First-principles data

* trigonal ordered PtSe1.2Te0.8 (P3m1), under 0.5 GPa pressure: HSE06+D3(BJ) near-Fermi-level density of states (DOS, window half-width ≈ 0.4 eV) 0.240 states/eV per atom
* Ag2Ga2SSe3 (C2), +1.6% biaxial strain in the (001) plane, other dimensions held: SevenNet-0 (machine-learned potential) (remark: without LO-TO splitting) highest Γ-point phonon frequency 280 cm-1
* GaB3As3Sb (P3m1): B3PW91 calculated bandgap 1.10 eV
* cubic Mg6In2N (magnesium indium nitride) (Fm-3m): HSEsol+SOC calculated bandgap 0.00 eV
* trigonal HfMoS3Te (P3m1): rVV10 (remark: without LO-TO splitting) highest Γ-point phonon frequency 369 cm-1
* monoclinic SiSSe (C2/m), under 1 GPa pressure: r2SCAN+D3(BJ) lowest zone-centre optic mode frequency (negative when imaginary) 74.37 cm-1
* Rb2LiSb (Cmcm): r2SCAN average volume per atom 39.6 Å3/atom
* triclinic W2Al2S5O3 (P1): r2SCAN average volume per atom 15.8 Å3/atom